[PBEsol] bare Si(100), with buckled dimers (p(2×2)), band of the symmetric Hf-C stretch of CH bonded to two C and Hf (one mode per cell) at the reacting site after the step HfCp(NMe2)3 → Hf(C5H5)(NMe2)2* + NMe2*, 1.2 nm² cell (remark: not checked against measurements; the product may have lower forms): out-of-plane IR intensity per cell = 0.1 km/mol
[rev-vdW-DF2] (101) facet of SiO2 (α-cristobalite) terminated by NH2 at an areal density of 4.9 nm⁻², band of the rock of CH3 bonded to C (mixed with the C-C stretch of CH3 bonded to C; the 2nd highest in wavenumber of 3 such; 3 modes per cell) at the reacting site after the step N-H* + Hf(NEtMe)4 → N-Hf(NEtMe)3* + HNEtMe, cell area 1.6 nm² (remark: not checked against measurements; one of several forms of this termination; the product may have lower forms): out-of-plane IR intensity per cell = 11 km/mol
[PBEsol] uncovered (110) face of molybdenum, band of the symmetric W-C stretch of C bonded to O and W (mixed with the skeletal bend at C bonded to O and W; one mode per cell) at the reacting site after the step W(CO)6 → W(CO)5* + CO*, cell area 1.1 nm² (remark: not checked against measurements; the product may have lower forms): out-of-plane IR intensity per cell = 7.5 km/mol
[PBEsol] amorphous InGaZnO4 surface model (OH coverage = 6.9 nm⁻²), band of the O-H stretch of hydrogen-bonded OH bonded to Ga and In (the lower in wavenumber of 2 such; one mode per cell) at the reacting site before the step O-SiH2(NEt2)* + H2O → O-SiH2(OH)* + HNEt2 (earlier: SiH2(NEt2)2 binds at O-H and loses NEt2 as HNEt2), cell area 1.2 nm² (remark: not checked against measurements; one small patch, and a learned potential made the glass; rough, from few k-points): I_IR per cell (in-plane, x + y) = 1000 km/mol
[PBEsol] β-Si3N4(0001) with surface densities of 6.0 nm⁻² for NH2 and 6.0 nm⁻² for NH, band of the N-H stretch of hydrogen-bonded NH2 bonded to Si (the higher in wavenumber of 2 such; one mode per cell) at the reacting site before the step N-H* + N-Hf(NH2)3* → (N)2Hf(NH2)2* + NH3 (earlier: HfCl4 binds at N-H and loses Cl as HCl, then NH3 replaces the grafted group's Cl with NH2, releasing HCl (three times)), cell area 1.5 nm² (remark: not checked against measurements): out-of-plane IR intensity per cell = 64 km/mol
[r2SCAN+rVV10] Ge(100)-(2×1), with one H on each dimer atom, band of the wag of CH2 bonded to C and N (mixed with the umbrella of CH3 bonded to C; 3 modes per cell) at the reacting site after the step Ge-H* + Hf(NEtMe)4 → Ge-Hf(NEtMe)3* + HNEtMe, 1.3 nm² cell (remark: not checked against measurements; the product may have lower forms): out-of-plane IR intensity per cell = 11 km/mol
[r2SCAN+rVV10] bare GaN(10-10), band of the antisymmetric C-H stretch of CH3 bonded to N (mixed with the symmetric C-H stretch of CH3 bonded to N; the 3rd highest in wavenumber of 3 such; one mode per cell) at the reacting site after the step Hf(NMe2)4 → Hf(NMe2)3* + NMe2*, 1.0 nm² cell (remark: not checked against measurements; the product may have lower forms): out-of-plane IR intensity per cell = 0.1 km/mol
[PBEsol] Ru(0001), with a quarter layer of O in hcp hollows (2×2), band of the symmetric Pt-C stretch of CH3 bonded to Pt (one mode per cell) at the reacting site after the step Pt(MeCp)Me3 → C9H15Pt* + H* (Pt(MeCp)Me3 dissociates at a C-H bond of the ring's methyl), 1.0 nm² cell (remark: not checked against measurements; the product may have lower forms): out-of-plane IR intensity per cell = 17 km/mol
[PBEsol] hydroxylated (-111) face of monoclinic-phase HfO2 with singly coordinated OH at 2.3 nm⁻² and bridging OH at 2.3 nm⁻², band of the O-H stretch of weakly hydrogen-bonded OH bonded to Al and Hf (one mode per cell) at the reacting site after the step O-H* + AlEt3 → O-AlEt2* + C2H6, cell area 1.3 nm² (remark: not checked against measurements; the product may have lower forms; rough, from few k-points): I_IR per cell (in-plane, x + y) = 110 km/mol
[PBEsol] Si0.5Ge0.5(100), with OH on each dimer's Si and H on its Ge, on alternate sides of the row, band of the Si-O stretch of OH bonded to Si (mixed with the motion of the slab's own bonds; bend of OH bonded to Si; 2 modes per cell) at the reacting site after the step O-H* + HfCl4 → O-HfCl3* + HCl, cell area 1.2 nm² (remark: not checked against measurements; one random arrangement of the alloy; the product may have lower forms): out-of-plane IR intensity per cell = 0.2 km/mol